Computed values

crystal & symmetry & case & method & remark & result \\
\hline
Si$_{2}$H$_{6}$(ad) → 2 SiH$_{3}$(ad) on Mo(321) (N(CH$_{3}$)$_{2}$ precoverage: 3.6 nm⁻²) & - & 1.11 nm² cell & RPBE//rev-vdW-DF2 & the layer rearranges into a higher form than its reference, and a lower one may exist; getting through the layer probably has a higher barrier; only an estimate, as no saddle converged & energy of the transition state relative to the gas-phase reactant 1.91 eV \\
zinc-blende SiC & - & substitutional Pt on the Si site (PtSi), 3C polytype, charge -1, spin 3/2, about Td symmetry, nucleus: Si with 4 C at 1.85 to 1.90 Å, 3.1 Å from the atom with the most spin, mean of 12 alike & PBEsol on HSE06 geometries & - & net spin on the atom (in its Voronoi cell) 0.032 electrons \\
Si$_{2}$N$_{2}$O/Si(001) & - & Si atom (bonded to 1 O at 1.67 Å and 3 N at 1.69 to 1.71 Å; 1.6 Å from the defect's centre; 1.4 Å into the amorphous Si2N2O from the interface) at an N vacancy (charge +1; 0.7 Å into the amorphous Si2N2O from the interface) in a stack & PBEsol ΔSCF on HSE06 geometries & atoms' shifts narrowly missed their lab check; one small model of the interface; atoms move off their sites; the frozen core made Si's shifts 12% too large in test molecules & core-level Si 2p binding-energy shift (relative to the same atom without the defect) 0.47 eV; initial-state part of the Si 2p shift (relative to the same atom without the defect) 0.40 eV; final-state (screening) part of the Si 2p shift (relative to the same atom without the defect) 0.07 eV \\
non-crystalline In–Ga–Zn oxide with [In]:[Ga]:[Zn] = 3:2:1 & - & In atom (bonded to 5 O; to 6 O without the defect; 2.63 Å from the defect) at an O vacancy (charge +2; the missing O was bonded to 4 In; nearest metals In at 2.3 Å, In at 2.5 Å, In at 2.6 Å, In at 2.9 Å and In at 3.2 Å) & r2SCAN meta-GGA & such values missed their lab check, which had only other elements; a learned potential made the glass & quadrupole coupling C_Q of ¹¹⁵In 310 MHz; field-gradient asymmetry η 0.22 \\
CoSi & P213 & free-standing 0.62 nm thick (110) film, 12 atomic layers, both faces Si-terminated and cut 0.58 Å above the next Co/Si layer, with 3.7 O atoms/nm² adsorbed in an ordered layer on the top face, 300 K, current along [1-10] & r2SCAN meta-GGA & not checked against measurements; magnetic here, unlike the bulk, perhaps spuriously; functionals differ widely on its moments & ballistic conductance per width 1.00 G₀/nm; ballistic conductance per cross-sectional area 0.125 ×10¹⁵ S/m²; ratio to the bulk's ballistic conductance per area 1.90; ratio to the bulk's conductivity (at the same constant relaxation time) 3.26; share of the ballistic conductance in the majority spin channel 100 %; ratio to the clean film's ballistic conductance (along the same crystal direction) 0.774 \\
monoclinic ZrO$_{2}$ & P2$_{1}$/c, No. 14 & Sc-Nb pair (ScZr–NbZr), charge +1, spin 1/2, about C1 symmetry, nucleus: O with 2 Zr at 2.18 to 2.26 Å and 1 Sc at 2.20 Å, with the most spin & DD-PBE0 on HSE06 geometries & a lower, rearranged state exists & isotropic ¹⁷O hyperfine coupling a -40.2 MHz; axial ¹⁷O hyperfine coupling b (A∥ = a + 2b) -119 MHz; quadrupole coupling eQVzz/h of ¹⁷O -14.1 MHz; net spin on the atom (in its Voronoi cell) 0.807 electrons \\
w-Al$_{0.67}$Sc$_{0.33}$N(0001) capacitor (Mo(110) electrodes, shorted, V = 0) & - & 8 cation planes thick, ordered alloy with zigzag chains of the rarer cation, bcc Mo strained to fit the film, abrupt single-domain model, with Ru in place of the metal of the electrode's first plane at its top interface, polarized toward the top interface, at the interface that the polarization points toward & r²SCAN+rVV10 & not checked against measurements; an electrode reconstructed & distance from the film's outermost cations to the electrode's first plane 2.31 Å; buckling of the electrode's first plane 0.44 Å; Bader charge of the nearer half of the electrode -4.37 e/nm²; mean Bader charge of the film's outermost N -2.18 e; greatest height of the film's N beyond its outermost cations -0.43 Å \\
amorphous Ga-Zn mixed oxide with a molar Ga-to-Zn ratio of 1:5 & - & O atom (of a hydroxyl; neighbours Zn at 2.01 Å (which has 4 O), Zn at 2.01 Å (4 O), Zn at 2.04 Å (4 O); H at 0.977 Å; 0.98 Å from the defect) at interstitial H (charge +1; as a hydroxyl; nearest metals Zn at 2.4 Å, Zn at 2.5 Å, Zn at 2.6 Å, Zn at 2.6 Å and Ga at 2.8 Å), 1 eV broadening, energy scale calibrated to ZnO's measured peak & r²SCAN with half a core hole & such values missed their lab check; a learned potential made the glass & onset of the O K-edge absorption (where the cross-section reaches 0.25 Mb) 534.20 eV; centroid of the O K-edge absorption (over 528 to 548 eV) 540.29 eV; peak energy of the O K-edge absorption (1st of 2 peaks) 536.5 eV; peak energy of the O K-edge absorption (2nd of 2 peaks) 539.6 eV \\
amorphous Ga-Zn mixed oxide with a molar Ga-to-Zn ratio of 2:1 & - & Zn atom (bonded to 4 O; 3.46 Å from the defect) at interstitial H (charge -1; as H on metal; nearest metals Ga at 1.6 Å, Zn at 2.1 Å, Zn at 2.8 Å, Ga at 2.9 Å and Zn at 3.5 Å) & r2SCAN meta-GGA & not checked against measurements; a learned potential made the glass; usually not the lowest form at this charge; includes a lasting rearrangement of the glass; without the cell's charged background, about 0.2 eV higher per unit of positive charge; with the core hole its sign may differ & initial-state Zn 1s binding-energy shift (relative to its element's mean in the defect-free film) 0.18 eV; initial-state Zn 1s binding-energy shift (relative to the same atom without the defect) -0.28 eV \\
Mo$_{3}$Si & Pm-3n, No. 223 & vacancy-mediated migration of Cr, on Mo's site, paired with a vacancy of Mo & r2SCAN meta-GGA & - & Bader charge of Cr (in the lowest state) 0.47 e; magnetic moment of Cr (in the lowest state) 1.06 μB; relaxation volume (in the lowest state) -9.5 Å³; shortest Cr-Mo distance (in the lowest state) 2.38 Å; shortest Cr-Si distance (in the lowest state) 2.66 Å \\
monoclinic HfO$_{2}$ & P2$_{1}$/c, No. 14 & H-vacancy pair (H$_{\mathrm{i}}$–V$_{\mathrm{Hf}}$), net spin 0 μB at charge -1 and 1 μB at charge -2, in a metastable form at charge -2 & HISS & a lower electronic state was found; one charge is never the lowest (negative U); one vibration describes it poorly; from an extrapolated curve; such barriers missed their lab check, and real ones can be far lower & classical capture barrier from the configuration-coordinate curves (electron capture at charge -1) 0.07 eV; Marcus capture barrier (electron capture at charge -1) 0.01 eV \\
H_ad–Hf_Mo complex, free-standing 2H-phase MoTe$_{2}$ single layer & - & - & r²SCAN+rVV10 & the same atoms are lower as another defect; a lower bound, as the guest's own compounds aren't counted; not checked against measurements & formation energy when neutral (Mo-rich, with Hf from hcp Hf and H from H2 gas) -0.30 eV; formation energy when neutral (Te-rich, with Hf from hcp Hf and H from H2 gas) -0.96 eV \\
tetragonal (P4mm) PbTiO$_{3}$(001) sandwiched between short-circuited Fe(001) electrodes & - & 17 cation planes thick, ending in PbO, bcc Fe strained to fit the film, abrupt single-domain model, planes counted from the interface that the polarization points away from & r²SCAN+rVV10 & not checked against measurements & density of states at the Fermi level in cation plane 1 0.024 per eV per cation; density of states at the Fermi level in cation plane 2 0.011 per eV per cation; density of states at the Fermi level in cation plane 3 0.00049 per eV per cation; density of states at the Fermi level in cation plane 4 0.00033 per eV per cation; density of states at the Fermi level in cation plane 5 1.4e-05 per eV per cation; density of states at the Fermi level in cation plane 6 1.6e-05 per eV per cation \\
reaction Rh(C2H4)2(acac)* → Rh(C2H4)(acac)* + C2H4* on Rh(111) precovered with 10.2 H per nm² & - & 1.57 nm² cell, acac: acetylacetonate & RPBE//rev-vdW-DF2 & DFT didn't follow the whole path; the clean surface's value is doubtful; it binds differently on the clean surface & energy of the transition state less that on the clean surface, both relative to the gas 0.21 eV \\
non-crystalline In–Ga–Zn oxide with [In]:[Ga]:[Zn] = 2:3:1 & - & 24 In atoms, defect-free, quenched sample 5 & HSE06 on r²SCAN geometries & such values missed their lab check, which had only other elements; a learned potential made the glass & mean size of the quadrupole coupling C_Q of ¹¹⁵In (over all) 209 MHz; mean size of the quadrupole coupling C_Q of ¹¹⁵In (over the 8 bonded to 5 O) 212 MHz; mean size of the quadrupole coupling C_Q of ¹¹⁵In (over the 16 bonded to 6 O) 207 MHz \\
C & P6$_{3}$/mmc, No. 194 & cleavage along the (11-20) plane, graphitic structure, cut between atomic planes 1.23 Å apart & rev-vdW-DF2 on rescaled r²SCAN+rVV10 geometries & not checked against measurements & rigid work of separation (both faces together, unrelaxed) 12.26 J/m²; peak traction (in rigid separation, estimated at r2SCAN+rVV10's peak opening) 111.4 GPa \\
heavily doped SiGe (F-43m) with 1.56% substitution of Si by Mn ([Mn] = 3.7×10²⁰ cm⁻³) & - & ordered alloy, periodic array of neutral dopants, at the undoped r2SCAN lattice, no spin-orbit coupling & LAK on r²SCAN geometries & not checked against measurements & shift of the conduction band edge on doping (aligned at the host's cores) 0.022 eV; spectral weight kept by the conduction band edge 94 %; share of the conduction band edge on Mn 4.2 %; spin splitting of the conduction band edge (minority minus majority) -0.037 eV \\
ZnInGaO$_{4}$ & R3m, No. 160 & substitutional Pt on the Ga site (PtGa), ordered model, charge -1, Pt relaxed off the site, no free-carrier scattering, averaged over directions & r²SCAN + T-matrix and Boltzmann transport & this method missed its lab check on dopants that give free carriers; the defect's scattering is probably a little low; the real, disordered material conducts heat much less well & lattice thermal conductivity at 300 K (1e17 defects/cm³) 24.0 W/(m K); lattice thermal conductivity at 300 K (1e18 defects/cm³) 23.8 W/(m K); lattice thermal conductivity at 300 K (1e19 defects/cm³) 22.5 W/(m K); lattice thermal conductivity at 300 K (1e20 defects/cm³) 16.8 W/(m K); lattice thermal conductivity at 300 K (1e21 defects/cm³) 8.58 W/(m K) \\
Cl at the Σ3 (112)[1-10] symmetric tilt grain boundary in bcc W & - & one solute atom per 0.74 nm² & r2SCAN meta-GGA & this method missed its lab check & segregation energy from a substitutional site in bulk W (negative if bound) (most stable site) -0.87 eV \\
Co thermal ALD on Co(0001) with CoH(PF$_{3}$)$_{4}$ as the precursor and CH$_{3}$CH(CH$_{3}$)OH as the co-reactant & - & doses: 10 Pa for 2 s then 100 Pa for 10 s, with 5 s purges & a mean-field microkinetic model on rev-vdW-DF2 (worse than guessing on published processes) & this model missed its lab check; may miss an oxide, with no Hubbard U; saturation is unsure, as dense layers rebuild the surface; unlimited, CVD-like growth from an endless supply of gas, with solid C favoured; not yet steady & net Co growth per cycle (200 °C) 0.66 atoms/nm² \\
transition structure of aqueous Ge-Si bond scission by water in the Ge(SiH$_{3}$)(OH)$_{2}$-SiH$_{3}$ cluster representing SiGe & - & 1 further explicit water, in pure water, direct path with no adduct; at this point: Ge-O forms, Ge-Si breaks and H transfer & ωB97M-V/SMD//B3LYP-D4 & - & Ge-Si Wiberg bond order (bond to the leaving group) 0.19; intrinsic atomic orbital charge on the central Ge 1.26 e; intrinsic atomic orbital charge on the leaving Si -0.24 e; Ge-O Wiberg bond order (forming bond) 0.50 \\
a shorted capacitor of polar (Pca21) Hf0.5Zr0.5O2 (001) between O-ended IrO2(100) electrodes & - & 6 cation planes thick, ordered alloy, rutile IrO2 strained to fit the film, abrupt single-domain model, polarization counted from cubic fluorite & r²SCAN+rVV10 & not checked against measurements & lower principal strain of the electrode to fit the film (positive if tensile) -4.7 %; higher principal strain of the electrode to fit the film (positive if tensile) -2.9 % \\
MgAl2O4 spinel & Fd-3m & interstitial Si & DD-RSH-CAM & a lower state may be missing; the guest may have taken a host atom's site; the host's gap may be too wide; this method missed its lab check & transition level above valence band (+4/+2) 5.83 eV; transition level below conduction band (+4/+2) 3.41 eV \\
HfC & Fm-3m, No. 225 & F at a vacancy trap on the Hf sublattice, F next to 5 Hf and 1 C, host C displaced off the lattice sites & r2SCAN meta-GGA & rough, from a coarse k-mesh & relaxation volume 2.7 Å³ \\